DFT results

We ran r2SCAN+rVV10 on BeSiS3 (space group I-42d) and found that its net magnetization is 0.00 μB/atom.
When GaHgSi5As3 (space group P1) is calculated with r2SCAN+rVV10, the net magnetization is 0.00 μB/atom.
When CuPd2Li3H9 (space group P-3m1) is calculated with r²SCAN, the net magnetization is 0.00 μB/atom.
When Ta2ScS6 (space group C2/m) is calculated with r2SCAN+rVV10, the net magnetization is 0.00 μB/atom.
When zircon-type scandium vanadate is calculated with r2SCAN+U, the net magnetization is 0.00 μB/atom.
We ran r²SCAN on SnSm3LiSe3S4 (space group P63) (remark: 4f moments left out) and found that its net magnetization is 0.00 μB/atom.
When Ca7O6S (space group R-3) is calculated with r²SCAN, the net magnetization is 0.00 μB/atom.
When SnBaTl2Te4 (space group Pnma) is calculated with r2SCAN+rVV10, the net magnetization is 0.00 μB/atom.
When IrSc2Ra3O9 (space group P-3m1) is calculated with r²SCAN (remark: the magnetic order is undecided), the net magnetization is 0.00 μB/atom.
When Rb2Cs2Se (space group R-3m) is calculated with r²SCAN (remark: the magnetic order is undecided), the net magnetization is 0.04 μB/atom.
We ran r²SCAN on Ti2Ta2C3O (space group R-3m) and found that its net magnetization is 0.00 μB/atom.
When Zn3Y4Ca2 (space group I4/mmm) is calculated with r²SCAN, the net magnetization is 0.00 μB/atom.